Simulation summary

r2SCAN+U run on eskolaite (Cr2O3) finished: band gap pressure coefficient = 6.6 meV/GPa, calculated dE_g/d ln V = -1.53 eV, calculated direct-gap volume deformation potential a_V = -1.70 eV, fractional change in magnetic moment per fractional change in volume = 0.29, bulk modulus = 233 GPa [expt.: bulk modulus 238 GPa (corundum type, Birch-Murnaghan fit, K' fixed at 4)]